{"compound": "vitreous La2Si2O7", "system": "reaction La-O + H2O → La-OH + H-O of one molecule with one La-O bond, at one 2.64 Å bond picked as typical, with the attacked La bonded to 8 O, and the leaving O to 1 Si and 3 La at angles of 94°, 98° and 113° to the bond, at the transition state", "method": "r²SCAN+rVV10", "remark": "a learned potential made the glass; other bonds change too; the attacked bond doesn't fully break; a higher saddle may lie on the way", "Bader effective charge of the La being attacked [e]": 2.20, "leaving O Bader charge [e]": -1.47, "Bader charge of the molecule-derived O [e]": -1.34, "net atomic charge of the transferred H from Bader analysis [e]": 0.62}
{"compound": "amorphous LaAlO3", "system": "reaction La-O + H2O → La-OH + H-O of one molecule with one La-O bond, at one 2.67 Å bond picked as typical, with the attacked La bonded to 7 O, and the leaving O to 1 Al and 3 La at angles of 100°, 102° and 103° to the bond, before the molecule comes", "method": "r²SCAN+rVV10", "remark": "a learned potential made the glass", "Bader effective charge of the La being attacked [e]": 2.15, "leaving O Bader charge [e]": -1.54}